Task: estimate the PET-OMAD-S (machine-learned potential) result for Bi1 Cs1 O8 Re2 in No. 164 (+1.5% (0001) biaxial strain).
Answer: volume per atom 22 A^3/atom